According to PBEsol+D4, the (110) surface of ZnCdO2 in P4/mmm (6.9 Å film) has a work function of 4.8 eV. According to DFT-PBE, a rock-salt scandium nitride(001) slab (film thickness 20.3 Å) has a work function of 3.6 eV. According to DFT (r2SCAN), a ThTl<sub>3</sub>(111) slab in Pm-3m (film thickness 5.5 Å) has a work function of 3.5 eV. At the DFT-PBE level, an ordered Mg<sub>0.5</sub>Cd<sub>0.5</sub>(110) slab in Pmma (film thickness 5.5 Å) shows a work function of 4.1 eV. At the DFT-PBE level, the (001) surface of Pt2Mo-type VNi2 in Immm (3.8 Å film) shows a work function of 4.6 eV. According to DFT (r2SCAN), the (0001) surface of Mn3Sn in P63/mmc (4.2 Å film) has a work function of 4.2 eV. At the DFT-PBE level, a cupric oxide(101) slab in P4<sub>2</sub>/mmc (film thickness 10.3 Å) shows a work function of 5.4 eV. In the lab, CuO (C2/c) shows a work function of 5.34 eV (photoelectric threshold of semiconductor, surface possibly not fully clean). According to DFT-PBE, a NiAgCu<sub>4</sub>(010) slab in Cm (film thickness 7.4 Å) has a work function of 4.5 eV. According to DFT (LDA), a calcium hydride(110) slab in Fm-3m (film thickness 22.8 Å) has a work function of 2.7 eV. At the optB86b-vdW level, a CoCu(11-20) slab in P-6m2 (film thickness 7.5 Å) shows a work function of 4.6 eV. According to DFT (LDA), a TaNiAl<sub>2</sub>(100) slab in I-4m2 (film thickness 3.7 Å) has a work function of 4.2 eV. At the DFT-PBE level, a CaF2-type cobalt disilicide(111) slab (film thickness 12.3 Å) shows a work function of 5.0 eV. When CoSi2 (Fm-3m) is measured, the work function is 4.4 eV. At the DFT (LDA) level, the (0001) surface of MoSn2 in P6222 (9.8 Å film) shows a work function of 4.4 eV. According to DFT (LDA), the (001) surface of FeSi-type RuSi in P213 (9.5 Å film) has a work function of 4.9 eV. At the r²SCAN+rVV10 level, an isolated sheet of WReS<sub>3</sub>Te in P2<sub>1</sub>/m (3 layers thick) (remark: doubtful) shows a work function of 4.8 eV. According to DFT-PBEsol, a marcasite-type copper diselenide(100) slab (film thickness 5.0 Å) has a work function of 5.1 eV.